First-principles data

According to r2SCAN+rVV10, K5AgO2Se (P4/mmm) has a calculated band gap of 1.74 eV. According to G0W0@r2SCAN (with r2SCAN's spin-orbit coupling added), Cd2ZnTe3 (Cc) has a calculated least direct gap by G0W0 with spin-orbit coupling of 1.72 eV and a calculated excess of the least direct gap over the band gap by G0W0 with spin-orbit coupling of 0.00 eV. At the r2SCAN+rVV10 level, the (10-12) Sc2InTe surface (P63/mmc) shows a surface energy of 0.89 J/m2. At the RPA, on RPBE's structures level, the (1 0 0) rock-salt TaC surface (Fm-3m) (sites: 1) shows an adsorption energy of H in the RPA of 0.08 eV, an adsorption energy of OH in the RPA of -0.85 eV and an adsorption energy of H less that of OH in the RPA of 0.93 eV. At the r2SCAN meta-GGA level, the (110) surface of YMn7O12 (Im-3) shows an adsorption energy of whole CH4 in r2SCAN of -0.15 eV. According to r2SCAN meta-GGA, the (1 1 1) IrCdIn surface (Pmmm) has a surface energy of 1.15 J/m2. At the r2SCAN meta-GGA level, the (2 1 0) Pd6Se surface (Pnma) shows a work function of 4.84 eV. At the r2SCAN+rVV10 level, ScTa2S6 (C2/m) shows a bulk modulus of 41 GPa. According to r2SCAN, averaged at 300 K, over all directions, Ba2ZnO3 (C2/c) has a mean hole mass of 3.29 mₑ. According to r2SCAN meta-GGA, the (1 1 0) Mg4Cd11BeTe16 surface (I-42m) has a surface energy of 0.30 J/m2. At the r2SCAN meta-GGA level, Be7NiAl8Si8N24 (P1) shows a bulk modulus of 219 GPa. According to RPBE, the (1 1 1) fcc La surface (slab: large) has an adsorption energy of H by RPBE of -0.68 eV. At the r2SCAN+rVV10 level, RbNb6Se8 (P-3) shows a formation energy of -1.11 eV/atom. At the HSE06 hybrid DFT level, CuAu-ordered Ga2AsP shows a calculated least direct gap of 2.00 eV. As measured, GaP0.5As0.5 (alloy, F-43m) has a smallest direct gap of 2.04 eV (polycrystal, 1e+17 carriers per cm³, 300 K, electroreflectance). According to r2SCAN meta-GGA, HfTi3Ru4 (R-3m) has a shear modulus of 112 GPa and a Young's modulus of 288 GPa. According to derived from HSE06, and from the study of doping limits (r2SCAN+rVV10, against HSE06's band edges), Cu2HgSnTe2Se2 (C2) has a span between the two doping limits of 0.43 eV.